{"compound": "amorphous SiO2 with 4.1 OH per nm²", "system": "reaction [C2H2N3]* + Ru(EtCp)2 → EtCp* + [C2H2N3]Ru(EtCp) (Ru(EtCp)2 = bis(ethylcyclopentadienyl)ruthenium) at a full inhibitor layer of 1,2,4-triazole (bound by triazole + OH* → C2H2N3* + H2O; 3.4 per nm²), less one molecule per cell,, 1.45 nm² cell, gas at 10 Pa", "method": "transition-state theory on ωB97M-V//r2SCAN+rVV10", "remark": "not checked against measurements; a higher saddle may lie on the way; from a constrained structure, not a true saddle; one patch of a glass that a learned potential made; the by-product is still bonded; the slab has a lower form; with estimated vibrations", "log10 of the site-normalised net rate (s⁻¹) at 150 °C, parallel reactions not considered": -37.6, "log10 of the site-normalised net rate (s⁻¹) at 250 °C, parallel reactions not considered": -31.0, "log10 of the site-normalised net rate (s⁻¹) at 350 °C, parallel reactions not considered": -26.6}
{"compound": "clean (110) surface of tungsten", "system": "reaction Hf(NMe2)4 → Hf(NMe2)3* + NMe2* (Hf(NMe2)4 = tetrakis(dimethylamido)hafnium) at a full inhibitor layer of hexanethiol (bound by HexSH → C6H13S* + ½ H2; 6.1 per nm²), 1.48 nm² supercell, gas pressure 10 Pa", "method": "transition-state theory on r2SCAN+rVV10", "remark": "not checked against measurements; from a constrained structure, not a true saddle; the final products' energy is unknown; the inhibitors move aside, over an unknown barrier; with estimated vibrations", "log10 of the site-normalised net rate (s⁻¹) at 150 °C, parallel reactions not considered": -151.1, "log10 of the site-normalised net rate (s⁻¹) at 250 °C, parallel reactions not considered": -123.6, "log10 of the site-normalised net rate (s⁻¹) at 350 °C, parallel reactions not considered": -104.9}
{"compound": "amorphous Si3N4 with surface densities of 4.3 NH2 and 4.3 NH per nm²", "system": "reaction NH2* + triazole → C2H2N3* + NH3 (triazole = 1,2,4-triazole), 1.16 nm² supercell, gas pressure 10 Pa", "method": "transition-state theory on r2SCAN+rVV10", "remark": "this method missed its lab check on sticking probabilities; a lower path may exist; its edge-sharing tetrahedra may be unusually reactive; one patch of a glass that a learned potential made; the slab has a lower form", "log10 of the site-normalised net rate (s⁻¹) at 150 °C, parallel reactions not considered": -5.6, "log10 of the site-normalised net rate (s⁻¹) at 250 °C, parallel reactions not considered": -4.6, "log10 of the site-normalised net rate (s⁻¹) at 350 °C, parallel reactions not considered": -3.9, "log10 of the site-normalised net rate (s⁻¹) at 450 °C, parallel reactions not considered": -3.4}
{"compound": "amorphous Al2O3 film surface with an areal OH density of 7.2/nm²", "system": "reaction ethanedithiol → C2H5S2* + H* (by S-H scission; ethanedithiol = 1,2-ethanedithiol), 1.11 nm² supercell, gas pressure 10 Pa", "method": "transition-state theory on rev-vdW-DF2//r2SCAN+rVV10", "remark": "this method missed its lab check on sticking probabilities; one patch of a glass that a learned potential made; the product can fall back, so it assumes a further step that takes 1 s; the slab has a lower form; with estimated vibrations", "log10 of the site-normalised net rate (s⁻¹) at 150 °C, parallel reactions not considered": -6.7, "log10 of the site-normalised net rate (s⁻¹) at 250 °C, parallel reactions not considered": -8.4, "log10 of the site-normalised net rate (s⁻¹) at 350 °C, parallel reactions not considered": -9.6, "log10 of the site-normalised net rate (s⁻¹) at 450 °C, parallel reactions not considered": -10.4}